Tetrakis(dimethylamido)hafnium adsorbed on a full inhibitor layer of (dimethylamino)trimethylsilane (bound by SiMe3(NMe2) → SiC3H9* + C2H6N*; 0.8 per nm²) on HfO<sub>2</sub> (amorphous, bare surface) (1.19 nm² cell) was studied in rev-vdW-DF2//r2SCAN+rVV10 (remark: not checked against measurements; one patch of a glass that a learned potential made), where its adsorption energy of the intact molecule, negative when bound equals -1.45 eV. The reaction HfCl4 → HfCl3* + Cl* at a full inhibitor layer of (3-aminopropyl)triethoxysilane (bound by APTES → SiC7H18NO2* + C2H5O*; 1.3 per nm²) on clean W(110) surface (1.48 nm² cell) was studied in optB88-vdW//r2SCAN+rVV10 (remark: not checked against measurements; the inhibitors move aside, over an unknown barrier; the reference layer relaxed to a lower form), where its final-state energy with products adsorbed, relative to reactants at infinite separation equals -1.23 eV. Within transition-state theory on r2SCAN+rVV10, trimethylindium adsorbed on a full inhibitor layer of butanethiol (bound by BuSH → C4H9S* + ½ H2; 5.6 per nm²), less one molecule per cell, on clean TiN(100) surface (1.78 nm² cell) (remark: not checked against measurements; its electronic state is in doubt; the reference layer relaxed to a lower form; with estimated vibrations) is found to have a log10(k<sub>des</sub>/s⁻¹) for molecular desorption at 150 °C of 12.3. Within transition-state theory on r2SCAN+rVV10, the reaction HfCp2Me2 → C12H15Hf* + H* (by C-H scission; HfCp2Me2 = bis(cyclopentadienyl)dimethylhafnium) at a full inhibitor layer of (dimethylamino)trimethylsilane (bound by SiMe3(NMe2) → SiC5H14N* + ½ H2; 1.9 per nm²), less one molecule per cell, on clean Ru(0001) surface (1.57 nm² cell, gas at 10 Pa) (remark: not checked against measurements; an unconfirmed saddle; no path to this product was searched; the inhibitors move aside, over an unknown barrier; with estimated vibrations) is found to have a log10 of the reverse rate constant in s⁻¹ at 250 °C of -0.2.